When a Ga atom (bonded to 4 O and 1 H; to 4 O without the defect; 1.78 Å from the defect) at an O vacancy holding one H (charge -1; as H on metal; the missing O was bonded to 2 Ga and 1 Zn; nearest metals In at 1.8 Å, Zn at 2.1 Å, Ga at 2.7 Å, In at 3.0 Å and Ga at 3.1 Å) in amorphous oxide with a metal composition of In:Ga:Zn = 1:1:2 is calculated with r²SCAN (remark: such values missed their lab check; a learned potential made the glass; it may ionize in a larger cell; metals trap two of the electrons, and in HSE06 such forms are almost never as stable as charge +1), the ⁷¹Ga C_Q is 22.4 MHz and the electric field gradient asymmetry parameter is 0.31. When a Ga atom (bonded to 4 O; 2.77 Å from the defect) at an O vacancy holding one H (charge +1; as H on metal; the missing O was bonded to 1 In, 2 Ga and 1 Zn; nearest metals Ga at 1.9 Å, Zn at 2.1 Å, In at 2.3 Å, Ga at 2.5 Å and Ga at 2.9 Å) in InGaZnO$_{4}$ (amorphous) is calculated with LAK on r2SCAN geometries (remark: such values missed their lab check; a learned potential made the glass), the ⁷¹Ga C_Q is 14.5 MHz. When a Ga atom (bonded to 4 O; 2.75 Å from the defect) at an O vacancy holding two H (charge +2; as one H on metal and a hydroxyl; the missing O was bonded to 3 Ga; nearest metals Ga at 1.8 Å, Ga at 1.8 Å, Ga at 2.6 Å, Ga at 3.1 Å and Ga at 3.5 Å) in Ga$_{2}$O$_{3}$ (amorphous) is calculated with LAK on r2SCAN geometries (remark: such values missed their lab check; a learned potential made the glass), the ⁷¹Ga C_Q is -32.4 MHz. When a Ga atom (bonded to 5 O; 3.85 Å from the defect) at an O vacancy (charge +2; the missing O was bonded to 1 Ga and 2 Zn; nearest metals Zn at 2.4 Å, Ga at 2.5 Å, Zn at 2.7 Å, Zn at 3.0 Å and Zn at 3.4 Å) in amorphous oxide with a metal composition of In:Ga:Zn = 5:1:3 is calculated with HSE06 on r2SCAN geometries (remark: such values missed their lab check; a learned potential made the glass; includes a lasting rearrangement of the glass), the ⁷¹Ga C_Q is -29.4 MHz.